Computed values

diamond cubic elemental silicon (Fd-3m, No. 227), pair made of substitutional platinum and substitutional zinc, charge -1, spin 1/2, about Cs symmetry, nucleus: Pt with 3 Si at 2.32 to 2.34 Å and 1 Zn at 2.54 Å, part of the defect and with the most spin by PBEsol on HSE06 geometries (remark: sensitive to the k-mesh) => net unpaired spin inside the atomic Voronoi polyhedron 0.080 electrons
cubic Y2O3 (Ia-3), N on O's site next to N on O's site, charge -1, spin 1/2, about C2 symmetry, nucleus: Y with 2 N at 2.25 to 2.26 Å and 4 O at 2.30 to 2.35 Å, 2.25 Å from the atom with the most spin by DD-PBE0 on HSE06 geometries (remark: this charge is never the stable one) => net unpaired spin inside the atomic Voronoi polyhedron -0.022 electrons